{"formula": "wurtzite-structure Zn0.67Mg0.33O with 4.17% of its cation sites occupied by Be", "case": "stress-free, one quasi-random Zn30Mg16Be2O48 cell, single domain", "xc": "r2SCAN meta-GGA", "remark": "not checked against measurements", "stiffness matrix element C11 [GPa]": 211, "stiffness matrix element C12 [GPa]": 119, "stiffness matrix element C13 [GPa]": 106, "stiffness matrix element C33 [GPa]": 201, "stiffness matrix element C44 [GPa]": 46}
{"formula": "gallium nitride (GaN)", "sg": "P63mc, #186", "case": "Ga-site Co at a full basal ⟨a⟩ screw dislocation, Burgers vector 1/3⟨11-20⟩, line along ⟨11-20⟩, core structure: shuffle set, in the middle of a six-membered ring, one defect per 12.7 Å of line", "xc": "r2SCAN meta-GGA", "remark": "this method missed its lab check in Si", "binding energy to the dislocation in charge state -1 (positive = attractive) [eV]": 0.69, "binding energy to the dislocation in charge state +1 (positive = attractive) [eV]": 0.80, "binding energy to the dislocation in charge state 0 (positive = attractive) [eV]": 0.66}
{"formula": "α-alumina", "case": "mercury on the aluminum site, charge +1, spin 1, about C3 symmetry, nucleus: Al with 6 O at 1.84 to 1.98 Å, 3.27 Å from the atom with the most spin, mean of 3 alike", "xc": "r2SCAN on HSE06 geometries", "quadrupole coupling constant C_Q(²⁷Al) [MHz]": 2.56, "spin density integrated over the atom's Voronoi cell [electrons]": -0.001}
{"formula": "Si self-diffusion along the Σ3 (111)[1-10] symmetric tilt grain boundary in diamond-cubic Si", "case": "charge 0", "xc": "DD-PBE0", "remark": "not checked against measurements; its electronic state is unsure", "E_m(V_Si) along [1-10] [eV]": 0.35, "E_m(V_Si) along [11-2] [eV]": 0.35}
{"formula": "interstitial Ag near the interface of amorphous HfO2 on amorphous InGaZn4O7", "case": "3.7 Å into the amorphous InGaZn4O7 from interface 2, bonded to 4 O at charge +5, bonded to 3 O + 3 Zn at charge +1", "xc": "TASK", "remark": "one site in one model; the glass itself may hold the carrier; includes a wider rearrangement of the stack; involves a charge at which the stack's own anions bond to each other; the defect moves or rebonds away from this site; not converged with the cell's size; its depth differs with its charge", "(+5/+3) charge transition level above the VBM of amorphous InGaZn4O7 [eV]": 0.03}
{"formula": "rhombohedral lanthanum aluminate", "case": "nitrogen on the oxygen site complexed with the oxygen vacancy, in its lowest form at each charge", "xc": "DD-r2SCAN", "remark": "rough, as the host's stress is far from linear; its two charges lie on unlike sites or axes; not checked against measurements", "pressure coefficient of the energy separation from the VBM up to the (+1/0) level [meV/GPa]": -1, "pressure coefficient of E_C − ε(+1/0) [meV/GPa]": -8}
{"formula": "slab model of the tetragonal ZrO2 (001) surface (P42/nmc, free-standing, 6 cation layers)", "case": "indexed on a 3.6 × 3.6 × 5.2 Å cell, with 1 × (O added as a peroxide) on each face per 26 Å² cell", "xc": "HSE06 on r2SCAN+rVV10 geometries", "remark": "not checked against measurements; the bare film is only metastable", "E_ads per O bound as peroxide (vs. bare film + O2, negative if favorable) [eV]": 0.206, "ΔIP vs. bare film (bulk VBM reference, mean of both surfaces) [eV]": 0.09}
{"formula": "alpha-quartz SiO2", "sg": "P3221", "case": "B on Si's site next to interstitial Na, charge +1, spin 1/2, about C1 symmetry, nucleus: Si with 4 O at 1.59 to 1.67 Å, 1.67 Å from the atom with the most spin", "xc": "PBEsol on HSE06 geometries", "remark": "not fully relaxed; the isotropic part lacks core polarization", "isotropic part of the ²⁹Si hyperfine tensor [MHz]": 34.3, "²⁹Si dipolar hyperfine coupling T (A∥ = a_iso + 2T) [MHz]": -0.71}
{"formula": "Ge(110) whose top-layer Ge atoms each carry one H", "case": "etch step (*Ge)(*GeH)2GeF + F(g) → (*GeH)2GeF2 + *Ge• (F• breaking the Ge-Ge back bond), 1.36 nm² cell", "xc": "HSE06-D3(BJ)//r2SCAN+rVV10", "remark": "not checked against measurements", "reaction energy ΔE_r from the isolated reactants to the product [eV]": -2.83}
{"formula": "amorphous In-Zn-O with In:Zn = 1:1", "case": "O atom (bonded to 3 In and 1 Zn; 3.14 Å from the defect) at an O vacancy holding two H (charge +2; as one H on metal and a hydroxyl; the missing O was bonded to 2 In and 2 Zn; nearest metals Zn at 1.9 Å, In at 2.1 Å, Zn at 2.6 Å, In at 3.0 Å and In at 3.6 Å)", "xc": "r2SCAN meta-GGA", "remark": "not checked against measurements; a learned potential made the glass; without the cell's charged background, about 0.2 eV higher per unit of positive charge; with the core hole its sign may differ", "O 1s binding energy shift without final-state effects, relative to the O average in the defect-free film [eV]": 0.22, "O 1s binding energy shift in the initial-state approximation, relative to the same atom without the defect [eV]": 0.15}
{"formula": "indium arsenide (InAs)", "case": "boron interstitial defect, charge +1, no free-carrier scattering, 1e20 defects/cm³, 300 K, relaxation-time approximation", "xc": "r2SCAN + T-matrix and Boltzmann transport", "remark": "this method missed its lab check on dopants that give free carriers; the defect's scattering is probably a little low; the host's gap nearly or wholly closes in this functional", "phonon frequency at 50% cumulative lattice thermal conductivity [THz]": 0.77, "phonon mean-free-path threshold below which 50% of heat conduction occurs [nm]": 280}
{"formula": "beta-gallium oxide", "case": "oxygen divacancy, charge +1, spin 1/2, on the O site with 3 Ga at a mean 1.91 Å and the O site with 3 Ga at a mean 1.87 Å, about C1 symmetry, nucleus: Ga with 5 O at 1.90 to 2.03 Å, 3.42 Å from the atom with the most spin", "xc": "HSE06 hybrid DFT", "remark": "this charge is never the stable one; the isotropic part lacks core polarization", "A_iso(⁶⁹Ga) [MHz]": 46.2, "axial hyperfine coupling constant b of ⁶⁹Ga (with A∥ = a + 2b) [MHz]": 4.83}
{"formula": "the aqueous equilibrium [Sn(C2H3O2)(H2O)3]⁺ ⇌ [Sn(C2H3O2)(OH)(H2O)2] + H⁺", "case": "ligand, in any protonation state: acetate", "xc": "PBE0-D3(BJ)/SMD//B3LYP-D4 with 12 explicit outer waters", "remark": "the same calculation in ωB97M-V/SMD missed its lab check; the method's mean absolute error on like measurements is 2.2 log units", "pK_a at 25 °C": 3.3}
{"formula": "BaF2", "sg": "Fm-3m", "case": "fluorite-type structure, in shear on (001) along [110], other stresses relaxed", "xc": "r2SCAN meta-GGA", "lowest vibrational frequency of a small supercell strained 14% in shear (rigid translations removed, imaginary shown as negative) [THz]": 1.81, "lowest vibrational frequency of a small supercell strained 21% in shear (rigid translations removed, imaginary shown as negative) [THz]": 1.04}
{"formula": "NbI5 adsorbed on the Si-terminated NbSi2(10-12) surface precovered with 13.7 Si atoms/nm²", "case": "1.53 nm² cell", "xc": "r2SCAN+rVV10//rev-vdW-DF2", "remark": "the same calculation in rev-vdW-DF2 missed its lab check on clean surfaces; the surface itself rearranges; the layer has a lower arrangement that the search missed", "binding energy to the surface (negative if bound) [eV]": -3.02}
{"formula": "R3m-phase InGaZnO4 doped on the Ga site at La/(La + Ga) = 11.1 at.% (1.4×10²¹ La atoms/cm³)", "case": "crystal with Ga and Zn in separate layers, periodic array of neutral dopants, at the undoped r2SCAN lattice, no spin-orbit coupling", "xc": "r2SCAN meta-GGA", "remark": "not checked against measurements", "number of free charge carriers in the host bands per impurity atom": 0.00}